{"formula": "bare Cu(111) slab", "case": "reaction HfCl4 → HfCl3* + Cl* at a full inhibitor layer of 1,3-diisopropylimidazol-2-ylidene (bound by IiPr → IiPr*; 1.3 per nm²), 1.48 nm² cell", "xc": "r2SCAN+rVV10", "remark": "not checked against measurements", "E(adsorbed products) − E(separated reactants) [eV]": -1.13}
{"formula": "SiO2 (amorphous, Si-CH3 surface density 4.1/nm²)", "case": "reaction Hf(NEtMe)4 → Hf(NEtMe)3* + NEtMe* (opening one of the surface's Si-O bonds; Hf(NEtMe)4 = tetrakis(ethylmethylamido)hafnium), 1.45 nm² cell", "xc": "rev-vdW-DF2//r2SCAN+rVV10", "remark": "not checked against measurements; may include the release of crowding strain; one patch of a glass that a learned potential made; the slab may have a lower form", "energy change from isolated reactants to adsorbed products, surface annealed [eV]": -0.38}
{"formula": "amorphous HfO2 with 6.7×10¹⁴ OH/cm²", "case": "reaction O-[C3H9Si]* + HfCp(OMe)3 → O-Hf(C5H5)(OMe)2* + [C3H9Si]OMe (HfCp(OMe)3 = (cyclopentadienyl)trimethoxohafnium) at a full inhibitor layer of (dimethylamino)trimethylsilane (bound by SiMe3(NMe2) + H* → SiC3H9* + C2H7N; 2.5 per nm²), less one molecule per cell,, 1.19 nm² cell", "xc": "r2SCAN+rVV10", "remark": "not checked against measurements; one patch of a glass that a learned potential made", "E(adsorbed products) − E(separated reactants) [eV]": -1.27, "reaction energy including product desorption, relative to the separated reactants [eV]": -1.23}
{"formula": "non-crystalline Si3N4 with 4.3 surface NH2 and 4.3 surface NH per square nanometer", "case": "reaction N-H* + CCTBA → N-Co2(CO)6(C6H10·H)* (with further changes of bonds; CCTBA = dicobalt hexacarbonyl tert-butylacetylene), 1.16 nm² cell", "xc": "r2SCAN+rVV10", "remark": "not checked against measurements; its edge-sharing tetrahedra may be unusually reactive; one patch of a glass that a learned potential made; other bonds change too; the slab has a lower form", "E(adsorbed products) − E(separated reactants) [eV]": -0.17}
{"formula": "bare Ru(0001) slab", "case": "reaction Hf(NMe2)4 → Hf(NMe2)3* + NMe2* (Hf(NMe2)4 = tetrakis(dimethylamido)hafnium) at a full inhibitor layer of phenol (bound by phenol → C6H5O* + ½ H2; 2.5 per nm²), 1.57 nm² cell", "xc": "r2SCAN+rVV10", "remark": "not checked against measurements; the inhibitors move aside, over an unknown barrier", "E(adsorbed products) − E(separated reactants) [eV]": -0.88}
{"formula": "bare W(110)", "case": "reaction C11H26NSi* + H2O → C11H27NOSi + H* at a full inhibitor layer of (dimethylamino)dimethyl(octyl)silane (bound by SiMe2(nOct)(NMe2) → SiC11H26N* + CH3*; 1.3 per nm²), 1.48 nm² cell", "xc": "RPBE//r2SCAN+rVV10", "remark": "r2SCAN+rVV10 missed its lab check on layers' densities and losses; the reference surface relaxed to a lower form", "E(adsorbed products) − E(separated reactants) [eV]": -0.60, "reaction energy including product desorption, relative to the separated reactants [eV]": -1.88, "desorption energy E_des of the gas-phase product [eV]": -1.27}
{"formula": "native oxide of molybdenum, modeled as amorphous MoO3 with 4.1 OH per nm²", "case": "reaction Ru(tmm)(CO)3 → Ru(tmm)(CO)2* + CO (Ru(tmm)(CO)3 = tricarbonyl(trimethylenemethane)ruthenium) at a full inhibitor layer of butylphosphonic acid (bound by BuPO3H2 + OH* → PC4H10O3* + H2O; 3.4 per nm²), 1.46 nm² cell", "xc": "r2SCAN+rVV10", "remark": "not checked against measurements; one patch of a glass that a learned potential made", "E(adsorbed products) − E(separated reactants) [eV]": 1.07}
{"formula": "bare Pt(111) slab", "case": "reaction C2H3O2* + H2O → AcOH + OH* at a full inhibitor layer of acetic acid (bound by AcOH → C2H3O2* + ½ H2; 7.2 per nm²), 1.67 nm² cell", "xc": "optB88-vdW//r2SCAN+rVV10", "remark": "r2SCAN+rVV10 missed its lab check on layers' densities and losses", "E(adsorbed products) − E(separated reactants) [eV]": -0.30, "reaction energy including product desorption, relative to the separated reactants [eV]": 0.86, "desorption energy E_des of the gas-phase product [eV]": 1.16}
{"formula": "bare Mo(110) slab", "case": "reaction C3H8N* + H2 → NMe3 + H* at a full inhibitor layer of trimethylamine (bound by NMe3 → C3H8N* + ½ H2; 3.3 per nm²), 1.54 nm² cell", "xc": "r2SCAN+rVV10", "remark": "this method missed its lab check on layers' densities and losses", "E(adsorbed products) − E(separated reactants) [eV]": -0.74, "reaction energy including product desorption, relative to the separated reactants [eV]": 0.08, "desorption energy E_des of the gas-phase product [eV]": 0.82}
{"formula": "clean TiN(100)", "case": "reaction [C4H9S]* + LaCp3 → C5H5* + [C4H9S]La(C5H5)2 (LaCp3 = tris(cyclopentadienyl)lanthanum) at a full inhibitor layer of butanethiol (bound by BuSH → C4H9S* + ½ H2; 5.6 per nm²), less one molecule per cell,, 1.78 nm² cell", "xc": "r2SCAN+rVV10", "remark": "not checked against measurements; in the adsorbed product the ligand only bridges to the surface; other bonds change too; the reference layer relaxed to a lower form", "E(adsorbed products) − E(separated reactants) [eV]": 0.74}
{"formula": "bare c-TaN(100) (distorted)", "case": "reaction [C2H5O]* + HfCl4 → Cl* + [C2H5O]HfCl3 at a full inhibitor layer of ethanol (bound by EtOH → C2H5O* + ½ H2; 7.8 per nm²), less one molecule per cell,, 1.54 nm² cell", "xc": "r2SCAN+rVV10", "remark": "not checked against measurements; in the adsorbed product the ligand only bridges to the surface; its electronic state is in doubt; the ideal slab's distortion is peculiar to this cell", "E(adsorbed products) − E(separated reactants) [eV]": 1.27}
{"formula": "amorphous Ta2O5 with 4.7 OH per nm², carrying the product of Ru(PhEt)(Et-chd) → RuC8H12* + C8H10* (and then C8H10 leaves to the gas)", "case": "reaction Ru(Et-chd)* + H2 → RuH(Et-chd·H)*, 1.27 nm² cell", "xc": "optB88-vdW//r2SCAN+rVV10", "remark": "not checked against measurements; one patch of a glass that a learned potential made; the path runs on past a lower product; the precursor's own reaction is doubtful; the slab has a lower form", "E(adsorbed products) − E(separated reactants) [eV]": 0.60}
{"formula": "clean (010) surface of orthorhombic NiSi (Pnma, b < a and b < c)", "case": "reaction HfCp(NMe2)3 → Hf(NMe2)3* + C5H5* (with further changes of bonds; HfCp(NMe2)3 = (cyclopentadienyl)tris(dimethylamido)hafnium), 1.13 nm² cell", "xc": "optB88-vdW//r2SCAN+rVV10", "remark": "not checked against measurements; other bonds change too; the slab has a lower form", "E(adsorbed products) − E(separated reactants) [eV]": -2.00}
{"formula": "Si(100)-(2×1) with one Si–NH2 and one Si–H per dimer and all Si–NH2 sites along the same edge of the row", "case": "reaction N-H* + Ru(dmbd)(CO)3 → N-Ru(CO)3(dmbd·H)* (Ru(dmbd)(CO)3 = tricarbonyl(2,3-dimethylbutadiene)ruthenium), 1.18 nm² cell", "xc": "ωB97M-V//r2SCAN+rVV10", "remark": "not checked against measurements", "E(adsorbed products) − E(separated reactants) [eV]": 0.61}